Calculated properties

Crystal  System  Theory  Remark  Passivation reaction energy (negative if exothermic) exchanging atoms with hcp Zn and α-Ga (Fermi level at mid-gap of GaN) [eV]
Zn substituting for the Ga of a Ga dangling bond with three N back-bonds near the interface of SiO2 on the polar faces of GaN  0.7 Å from the SiO2/Ga-face GaN(0001) interface (interface 1), on the GaN side  HISS  one site in one model; a hybrid's energy for a metal is a doubtful reference; not checked against measurements  0.53